Simulation summary

crystal  symmetry  case  functional  remark  result
Mo(110) with 0.9×10¹⁴ Br/cm² on its terrace  -  etch step *MoBr3 + *Br → MoBr4(g) (the Mo is an adatom, and takes Br from the terrace), in-plane supercell area: 1.12 nm2  rev-vdW-DF2//r2SCAN+rVV10  not checked against measurements; the initial surface has a lower form  reaction energy (to the adsorbed product in its lowest form found) 0.16 eV
orthorhombic Al6Re  Cmcm, no. 63  vacancy-mediated Al self-diffusion jump, 2.69 Å hop between equivalent Al(8f) sites, fractional vector (0, 0, 0.3)  PBEsol  not checked against measurements  energy barrier 0.42 eV
free-standing ZrO2 slab (parent phase: polar orthorhombic Pca21, orientation: (100), cation layers: 6)  -  polar axis c, 1×2 cell, bare, doped with 1 Ti for Zr per 51 Å² cell, dopants in the outermost cation layer  one-shot HSE06 on r2SCAN+rVV10 orbitals and geometries  not checked against measurements; the k-mesh can miss a band edge  ionisation energy (face near the dopants) 9.10 eV; ionisation energy (far face) 8.24 eV; electron affinity (face near the dopants) 3.98 eV; electron affinity (far face) 3.12 eV; calculated band gap (counting any surface states) 5.1 eV
dangling bond of N3≡Ga• type near the SiO2 interface with both polar faces of GaN  -  0.7 Å into the GaN from interface 1, the Ga face, (0001), of GaN against SiO2, total charge 0, reaction: Ga• + H2O → Ga-OH + H  r2SCAN + transition-state theory with a kT/h prefactor  one path at one site in one model; the released atom ends up bonded, not free; may include a change elsewhere in the stack; not checked against measurements  log10 of the zero-point-corrected forward rate per second (at 125 °C) -3.6; log10 of the zero-point-corrected forward rate per second (at 400 °C) 3.4